Computed values

- bare (0001)-oriented titanium surface, ordered monolayer of the carboxylic acid C11H5F17O2 (R-COOH → RCOO* + ½ H2, R = 1H,1H,2H,2H-perfluorodecyl), 2.25 molecules per nm², 1 per cell: BEEF-vdW on rev-vdW-DF2 geometries (remark: not checked against measurements; r2SCAN+rVV10's magnetism here may be an artefact) work function Φ of the uncoated substrate 4.53 eV
- interstitial O near the interface of monoclinic HfO2(001) on amorphous SiO2, 5.5 Å into the amorphous SiO2 from interface 1, bonded to 1 O at charge +2, bonded to 2 Si at charge -2, Fermi level at the VBM of monoclinic HfO2, against O2 molecules: HSE06 (remark: one site in one model; not converged with the cell's size; its depth differs with its charge; not checked against measurements) ΔH_f (q = -2) 5.21 eV
- BN (F-43m), Cr on B's site, net spin 3 μB at charge 0 and 4 μB at charge -1: r2SCAN (remark: the carrier changes its orbital on the way; such barriers missed their lab check, and real ones can be far lower) Marcus activation energy for electron capture by the defect in charge state 0 0.17 eV
- the reaction H2O* + Br* → HBr* + OH* on Si-terminated Mo5Si3(110): r2SCAN+rVV10//rev-vdW-DF2 (remark: not checked against measurements) reaction energy with each species adsorbed separately 1.03 eV
- interstitial H in the W(100) subsurface, 1.2 H atoms/nm², most stable site up to 2.15 Å deep: r2SCAN+rVV10 on rescaled rev-vdW-DF2 geometries (remark: the same calculation in rev-vdW-DF2 missed its lab check on pure metals) energy change per hydrogen atom absorbed from H2 gas (negative if energy is released) 0.72 eV, energy difference ΔE with respect to H at the surface adsorption site 1.74 eV
- gaseous ZrF3(NMe2), name: (dimethylamido)trifluorozirconium: binary-encounter-Bethe (BEB) theory on G0W0 levels//ωB97X-D3(BJ) (remark: not checked against measurements) total EI cross section (70 eV) 15.0 Å², total EI cross section (100 eV) 15.4 Å², total EI cross section (200 eV) 13.1 Å², total EI cross section (500 eV) 8.20 Å², total EI cross section (1000 eV) 5.10 Å²
- otherwise clean Ge(111)-2×2 with adatoms, reaction Br* + H* → HBr(g) (recombinative desorption) at an adatom and the nearest rest atom (Ge-Br and Ge-H), 1.66 nm² cell: RPBE//r2SCAN+rVV10 (remark: r2SCAN+rVV10 missed its lab check on barriers; no saddle was found) E_act 1.15 eV
- gaseous CMe2, name: dimethylcarbon: binary-encounter-Bethe (BEB) theory on G0W0 levels//ωB97X-D3(BJ) (remark: not checked against measurements; a ground state's spin is unsure) Maxwellian EII rate coefficient at kT_e = 2 eV 3.5e-16 m³/s, Maxwellian EII rate coefficient at kT_e = 3 eV 2.2e-15 m³/s, Maxwellian EII rate coefficient at kT_e = 5 eV 1.3e-14 m³/s, Maxwellian EII rate coefficient at kT_e = 10 eV 6.2e-14 m³/s
- Ru(0001), with a quarter layer of O in hcp hollows (2×2), Hf atom (in C13H17HfO; bonded to O and 10 C, and to O of the surface) of reacted Hf(MeCp)2Me(OMe) (split into C13H17HfO (on O) and CH3 (on Ru)), coverage 0.57 per nm²: PBEsol ΔSCF on r2SCAN+rVV10 geometries (remark: its lab check passed, but had no case like this; its calibration, in a metal, may not carry over; other products may be lower; less sure for a transition metal in a compound) Hf 4f7/2 binding energy (referenced to the Fermi level, calibrated to one measured line) 15.79 eV
- amorphous In-Zn-O with In:Zn = 1:5, Zn atom (bonded to 4 O; 2.44 Å from the defect) at an O vacancy holding two H (charge 0; as two H on metals; the missing O was bonded to 4 Zn; nearest metals Zn at 1.9 Å, Zn at 1.9 Å, Zn at 2.3 Å, Zn at 2.4 Å and Zn at 3.1 Å): r2SCAN (remark: not checked against measurements; a learned potential made the glass; with the core hole its sign may differ) initial-state zinc 1s core-electron binding energy minus its mean value in the film without defects 0.10 eV, initial-state Zn 1s core-level shift (CLS) from the same atom's binding energy in the pristine structure -0.01 eV
- OH on S's site in free-standing monolayer PdS2 (pentagonal): HSE06 (remark: a hybrid suits the metal reservoir poorly; a lower bound, as the guest's own compounds aren't counted; not checked against measurements) formation energy of the neutral defect under S-rich conditions, with O from O2 gas and H from H2 gas -0.03 eV, formation energy of the neutral defect under Pd-rich conditions, with O from O2 gas and H from H2 gas -0.67 eV
- gaseous GaMe2(SiMe3), name: dimethyl(trimethylsilyl)gallium: G0W0@ωB97X-D3(BJ)//ωB97X-D3(BJ) (remark: not checked against measurements) negative of the energy of occupied level 8 relative to vacuum, counted from the highest, degenerate levels grouped 14.6 eV, negative of the energy of occupied level 9 relative to vacuum, counted from the highest, degenerate levels grouped 15.7 eV, negative of the energy of occupied level 10 relative to vacuum, counted from the highest, degenerate levels grouped 21.4 eV, negative of the energy of occupied level 11 relative to vacuum, counted from the highest, degenerate levels grouped 21.7 eV, negative of the energy of occupied level 12 relative to vacuum, counted from the highest, degenerate levels grouped 21.9 eV, negative of the energy of occupied level 13 relative to vacuum, counted from the highest, degenerate levels grouped 22.8 eV
- interstitial O near the HfO2/Ge(001) interface, 1.1 Å into the Ge from interface 1, the upper (001) face of Ge against HfO2, bonded to 2 Ge at charge +2, bonded to 1 Ge + 1 Hf at charge -2: HSE06 (remark: one site in one model) total spin magnetic moment (q = +1) 1 Bohr magnetons, closest-neighbor bond length of the O atom, to Ge, charge state +1 1.719 Å, Q(O) from IAO analysis, charge state +1 -0.78 e, largest atomic Hirshfeld spin population, on Ge, charge state +1 0.42 Bohr magnetons
- amorphous phase of In-Ga-Zn-O with 2:3:1 cation stoichiometry, O atom (bonded to 2 Ga and 1 Zn; 2.87 Å from the defect) at an O vacancy (charge 0; the missing O was bonded to 1 In and 2 Ga; nearest metals Ga at 1.5 Å, In at 1.9 Å, Ga at 2.4 Å, Ga at 3.3 Å and Ga at 3.7 Å): LAK on r2SCAN geometries (remark: such values missed their lab check; a learned potential made the glass) nuclear quadrupole coupling constant C_Q of ¹⁷O 4.86 MHz
- amorphous In-Ga-O with In:Ga = 1:2, In atom (neighbours O at 2.14, 2.15, 2.20 and 2.22 Å; H at 2.42 Å; nearest metal Ga at 3.02 Å; 2.26 Å from the defect) with the most spin in its sphere at an O vacancy holding one H (charge 0; as H on metal; the missing O was bonded to 1 In and 3 Ga; nearest metals Ga at 1.4 Å, Ga at 2.2 Å, In at 2.3 Å, Ga at 2.7 Å and Ga at 3.3 Å): HSE06 on r2SCAN geometries (remark: not checked against measurements; a learned potential made the glass; it may ionize in a larger cell; this method's Ga and In couplings were 30 to 70% too small in two measured radicals; the isotropic part lacks core polarization; this form is never the stable one in HSE06) ¹¹⁵In isotropic hyperfine coupling constant 5879 MHz, principal ¹¹⁵In hyperfine coupling constant of least magnitude 5801 MHz, ¹¹⁵In HFCC (intermediate-magnitude principal component) 5803 MHz, principal ¹¹⁵In hyperfine coupling constant of greatest magnitude 6031 MHz
- amorphous In-Zn-O with In:Zn = 1:3, O atom (bonded to 4 Zn; 3.81 Å from the defect) at two interstitial H from a split H2 (charge 0; as one H on metal and a hydroxyl; the metals nearest to either H are Zn at 1.6 Å, Zn at 2.3 Å, Zn at 2.4 Å, Zn at 2.4 Å and Zn at 2.6 Å): r2SCAN (remark: not checked against measurements; a learned potential made the glass; with the core hole its sign may differ) initial-state oxygen 1s core-electron binding energy minus its mean value in the film without defects -0.25 eV, initial-state O 1s core-level shift (CLS) from the same atom's binding energy in the pristine structure 0.11 eV